Calculated properties

When an Al atom (bonded to 1 H at 1.68 Å and 4 O at 1.78 to 1.96 Å; bonded to the added H; 1.6 Å into the amorphous Al2O3 from the interface) at interstitial H (charge -1; 2.2 Å into the amorphous Al2O3 from the interface) in a stack of a-Al2O3/a-SiO2 stack is calculated with PBEsol ΔSCF on HSE06 geometries (remark: atoms' shifts narrowly missed their lab check; one small model of the interface; includes a wider rearrangement of the stack; the frozen core made Al's shifts 12% off in test molecules), the EB(Al 2p, with defect) − EB(Al 2p, same atom without defect) is -0.78 eV, the initial-state contribution to the Al 2p core-level shift relative to the same atom without the defect is -0.54 eV and the final-state term of ΔEB(Al 2p) relative to the same atom in the defect-free model is -0.24 eV.

When substitutional Ge on the Zr site in amorphous Cu50Zr50 (mean over sites) is calculated with PBEsol on r2SCAN geometries (remark: not checked against measurements; a learned potential made the glass; only 1 site gave a value), the substitutional formation energy referenced to bulk Ge and bulk Zr is -0.40 eV.

When substitutional N on the O site (NO) in baddeleyite (ZrO2) (on the O site with 3 Zr neighbours at a mean 2.09 Å, net spin 0 μB at charge +3 and 1 μB at charge +2, in a metastable form at charge +3) is calculated with HISS (remark: one charge is never the lowest (negative U); a lower electronic state was found; the host also self-traps holes; such barriers missed their lab check, and real ones can be far lower), the classical hole capture barrier at charge +2 from the configuration coordinate diagram is 0.04 eV and the non-radiative hole-capture barrier by Marcus theory, starting from charge state +2 is 0.04 eV.

When gaseous GeCl2Br (name: bromodichlorogermyl radical) is calculated with binary-encounter-Bethe (BEB) theory on G0W0 levels//ωB97X-D3(BJ) (remark: not checked against measurements), the total EI cross section (70 eV) is 14.2 Å², the total EI cross section (100 eV) is 13.4 Å², the total EI cross section (200 eV) is 10.0 Å², the total EI cross section (500 eV) is 5.63 Å² and the total EI cross section (1000 eV) is 3.34 Å².

When the Cu interstitial (Cu_i) in GaAl3P4 (#215) (an ordered alloy, in the growth that favours it most, with chemical potentials relative to the elements of 0 eV for Cu) is calculated with r2SCAN with HSE06 band edges (remark: a lower state may be missing; not checked against measurements), the defect formation energy ΔHD,q (q = +1, EF = EV) is -0.03 eV and the defect formation energy E^f for a mid-gap Fermi level is 1.12 eV.

We ran rev-vdW-DF2 on the band of the Si-H stretch of SiH2 bonded to C and Si (2 modes per cell) at the reacting site after the step SiH3CH3(g) → SiH2CH3* + H* (at the two atoms of one dimer (bare Si and bare Si)) on 2×1 reconstruction of clean Si0.25Ge0.75(001) (2.5 nm² cell) (remark: the product may have lower forms) and found that its bond length averaged over the stretching bonds is 1.501 Å.

When substitutional Fe on the vanadium site (Fe_V) in V2N (#162) is calculated with optB86b-vdW on r2SCAN geometries, the μ(Fe) is 1.74 μB.

When the reaction O-Mn(C5H5)* + H2S → O-Mn(SH)* + CpH (co-reactant's ligand exchange; following O-H* + MnCp2 → O-Mn(C5H5)* + CpH; the grafted Mn is bonded to one O and one OH of the surface) on α-cristobalite SiO2(101) with 4.9 single Si-OH groups per nm² (1.63 nm² cell) is calculated with r2SCAN+rVV10 (remark: the reference surface isn't in its lowest form; the reference surface relaxed to a lower form), the Bader net atomic charge on the reacting Mn atom, transition state is 1.40 e, the Bader net atomic charge on the reacting S atom, transition state is -0.35 e and the Bader net atomic charge on the reacting H atom, transition state is 0.23 e.

We ran DFT (r2SCAN) on Pd migration by the vacancy mechanism in IrAl (Pm-3m) (on Ir's site, paired with a vacancy of Ir) (remark: not checked against measurements; the ideal crystal is unstable in this method; an upper bound; activation energies built on it missed their lab check) and found that its migration barrier in all three dimensions is 4.85 eV and its maximum saddle-point energy of the dopant-moving jumps, with the lowest dopant–vacancy pair as zero is 2.91 eV.

When the gas-phase dissociative ionization e⁻ + SiMe3(NEtMe) → SiMe3 + NEtMe⁺ (rearranged) + 2 e⁻ is calculated with CCSD(T)//ωB97X-D3(BJ) (remark: not checked against measurements), the thermodynamic threshold (T = 0 K) is 9.32 eV.

We ran LAK on r2SCAN geometries on a Ga atom (bonded to 4 O; 3.50 Å from the defect) at an O vacancy holding two H (charge 0; as two H on metals; the missing O was bonded to 2 Ga and 1 Zn; nearest metals Ga at 1.8 Å, Ga at 2.4 Å, Zn at 2.6 Å, Ga at 3.0 Å and Ga at 3.6 Å) in amorphous 1:4:1 indium-gallium-zinc oxide (remark: such values missed their lab check; a learned potential made the glass; includes a lasting rearrangement of the glass) and found that its ⁷¹Ga QCC (C_Q) is 9.2 MHz.

When an In atom (bonded to 5 O; to 6 O without the defect; 3.96 Å from the defect) at an O vacancy (charge 0; the missing O was bonded to 4 In; nearest metals In at 1.7 Å, In at 2.1 Å, In at 2.1 Å, In at 2.3 Å and Ga at 3.3 Å) in amorphous 3:2:1 indium-gallium-zinc oxide is calculated with DFT (r2SCAN) (remark: not checked against measurements; a learned potential made the glass; with the core hole its sign may differ), the In 1s binding energy shift without final-state effects, relative to the In average in the defect-free film is -0.13 eV and the initial-state In 1s core-level binding energy shift relative to the same atom in the defect-free structure is 0.07 eV.

We ran rev-vdW-DF2//r2SCAN+rVV10 on the reaction O-H* + O-InMe2* → (O)2InMe* + CH4 (later ligand exchange; following O-H* + InMe3 → O-InMe2* + CH4; the grafted In is bonded to two O of the surface) on hydroxylated monoclinic HfO2(001), with 7.6 bridging OH per nm² (1.06 nm² cell) (remark: r2SCAN+rVV10 missed its lab check on barriers) and found that its energy barrier is 1.10 eV and its reverse activation energy relative to the adsorbed products is 1.42 eV.

We ran r2SCAN-D4//ωB97X-D3(BJ) on the gas-phase ion-pair formation e⁻ + ZrPh(OMe)3 → Zr(OMe)3⁺ + Ph⁻ + e⁻ (remark: not checked against measurements) and found that its thermodynamic threshold (T = 0 K) is 8.26 eV.

We ran r2SCAN-D4//ωB97X-D3(BJ) on the reactant complex of the protolysis reaction Ti(CH3CH(CH3)O)4 + N2H4 → Ti(CH3CH(CH3)O)3(NH2NH) + CH3CH(CH3)OH in the gas phase (singlet) (remark: not checked against measurements) and found that its enthalpy at 298 K with respect to the infinitely separated reactants is -58.7 kJ/mol.

We ran RPBE on r2SCAN geometries on Sb on Zr's site in amorphous Zr41Si11N48 (mean over sites) (remark: not checked against measurements; a learned potential made the glass; some hops differ from the host atom's; only 2 sites gave a value; sites were chosen for an easy hop of the host's atom) and found that its binding energy with an adjacent zirconium vacancy, positive when binding is favorable is -0.57 eV and its vacancy-mechanism activation energy referenced to Zr self-diffusion, ΔEm − Eb with Eb positive for attraction is -1.18 eV.